crystal; case; method; remark; σ_surf along the 5.04 Å cell vector (tension-positive convention) [N/m]; surface stress component perpendicular to the 5.04 Å axis (positive in tension) [N/m]; magnitude of the surface shear stress along the 5.04 Å cell edge [N/m]
freestanding HfO2 membrane with (110) faces and 8 cation layers, derived from the polar oIII polymorph (Pca2_1); c as polar axis, both surfaces N-substituted, each with 1 × 2 N replacing 1 × 3 O per 36 Å²; r2SCAN+rVV10; not checked against measurements; -3.45; 3.50; 0.01